At the r2SCAN+rVV10 level, a full inhibitor layer of methanesulfonic acid (bound by MeSO3H + OH* → CH3SO3* + H2O) on methylated amorphous SiO2 (a model of SiOCH), with 2.8 Si-CH3 and 1.4 OH per nm² (1.45 nm² cell, 0.7 molecules per nm²) (remark: another form might fill its gaps; one patch of a glass that a learned potential made; the slab may have a lower form) shows a van der Waals surface coverage of 0.16, a largest gap diameter of 11.2 angstrom and a mean z_top of the molecules above the surface of 2.0 angstrom.
At the r2SCAN level, a Ga atom (neighbours O at 1.86, 1.88, 1.88 and 1.94 Å; nearest metal Ga at 3.04 Å; 3.99 Å from the defect) at an O vacancy holding one H (charge 0; as H on metal; the missing O was bonded to 1 Ga and 3 Zn; nearest metals Zn at 1.4 Å, Ga at 1.8 Å, Ga at 3.2 Å, Zn at 3.4 Å and Ga at 3.6 Å) in amorphous indium gallium zinc oxide with an atomic ratio of In:Ga:Zn = 1:3:2 (remark: not checked against measurements; a learned potential made the glass; this method's Ga and In couplings were 30 to 70% too small in two measured radicals; the isotropic part lacks core polarization; this form is never the stable one in HSE06) shows a ⁶⁹Ga Fermi-contact hyperfine constant of 50.7 MHz, a smallest-magnitude ⁶⁹Ga A-tensor principal value of 48.7 MHz, a ⁶⁹Ga hyperfine coupling A_yy (intermediate-magnitude principal value) of 49.2 MHz and a largest-magnitude principal value of the ⁶⁹Ga hyperfine tensor of 54.0 MHz.
According to transition-state theory on optB88-vdW//r2SCAN+rVV10, Mo(C6H6)2 adsorbed on a full inhibitor layer of bis(dimethylamino)dimethylsilane (bound by SiMe2(NMe2)2 → SiC4H12N* + C2H6N*; 1.3 per nm²), less one molecule per cell, on clean (110) facet of W (supercell area 1.48 nm², p_gas = 10 Pa) (remark: not checked against measurements; a structure isn't fully relaxed; with estimated vibrations) has a common logarithm of the fraction of sites occupied by the intact molecule at equilibrium at 250 °C, disregarding reactions of 0.0.
According to r2SCAN+rVV10, VOCl3 adsorbed on hydroxylated α-Al2O3(0001), with 15.3 bridging OH per nm² (coverage 0.73 per nm², intact) has a shortest donor-H-to-acceptor distance in O-H···O hydrogen bonds from the surface of 2.09 angstrom, a largest change in d(V–Cl) from the free to the adsorbed molecule of 0.012 angstrom and a largest change in d(V–O) from the free to the adsorbed molecule of 0.006 angstrom.
At the detailed balance with unit sticking on rev-vdW-DF2 level, EtCpH adsorbed on Ni(111) (EtCpH: 1-ethylcyclopentadiene) (remark: this method missed its lab check on binding energies) shows a log10 k_des (s⁻¹) at 200 °C of -0.6, a log10 k_des (s⁻¹) at 300 °C of 2.7 and a log10 k_des (s⁻¹) at 400 °C of 4.9.
According to r2SCAN+rVV10 with HSE06 band edges, a lithium interstitial defect (Li_i) in alpha-GeTe (R3m, #160) (optimal growth conditions for doping, Li at -1.77 eV on a chemical-potential scale where the pure element is 0) (remark: a lower state may be missing; not checked against measurements) has a charge-state +1 formation energy (E_F at the VB maximum) of 0.95 eV, a charge-state -1 formation energy (E_F at the VB maximum) of 2.51 eV and a formation energy with the Fermi level at midgap of 1.31 eV.
According to r2SCAN-D4/SMD//B3LYP-D4, NH3-assisted hydrolysis of the Si–C bond in Si(OSiH3)3-CH3 (a low-k organosilicate cluster model) in aqueous solution (3 additional explicit water molecules, 1 M etchant, associative mechanism) (remark: this method missed its lab check) has a ΔG‡(25 °C, largest rise from reactants or any earlier minimum) of 157.1 kJ/mol and a decadic logarithm of the Eyring–Polanyi rate per bond in s⁻¹ at 25 °C with etchant at 1 mol dm⁻³ of -14.7.
According to r2SCAN with semicore states, an O atom (bonded to 1 In and 2 Ga at 1.84 to 2.17 Å) in a-In-Ga-O (cation ratio In:Ga = 1:1) (melt-quench model no. 1, without defects) (remark: such values missed their lab check; a learned potential made the glass) has a C_Q(¹⁷O) of 4.71 MHz.
At the harmonic transition-state theory on optB88-vdW//rev-vdW-DF2 level, the reaction CH3C(CH2)NH2* → CH2C(CH2)NH2* + H* on Si-terminated NiSi2(111) (remark: the same calculation in rev-vdW-DF2 missed its lab check on barriers) shows a log10(k_f/s⁻¹) at 200 °C of 7.7, a log10(k_f/s⁻¹) at 300 °C of 8.5, a log10(k_f/s⁻¹) at 400 °C of 9.1, a base-10 logarithm of the per-site reverse rate constant in s⁻¹ at 300 °C and unit coverages of 6.6 and a log10 of the reaction probability per incident gas molecule at 300 °C of -0.1.
According to PBE0-D3(BJ)//ωB97X-D3(BJ), gaseous AlMe2(nPr) (name: dimethyl(propyl)aluminium) has a vertical IP of 8.91 eV and an adiabatic ionisation energy of 8.07 eV.
At the r2SCAN on HSE06 geometries level, a cobalt interstitial defect (Co_i) in monoclinic HfO2 (P21/c, #14) (charge 0, spin 1/2, about C1 symmetry, nucleus: Co with 4 O at 1.92 to 2.16 Å and 5 Hf at 2.60 to 2.75 Å, part of the defect and with the most spin) (remark: not checked against measurements) shows a ⁵⁹Co NQCC of 127 MHz.
According to rev-vdW-DF2 on r2SCAN+rVV10 geometries, one H2 molecule in amorphous Si36F8O68 representing fluorosilicate glass (SiOF) with 7 at.% F (min.-energy site, 1 cell, d(center–nearest atom) = 2.97 Å in pristine glass, min. contact d(H···F) = 2.71 Å) (remark: not checked against measurements; the glass is a bond-switching model) has an energy of solution from the gas phase (negative if energetically favourable) of -0.14 eV.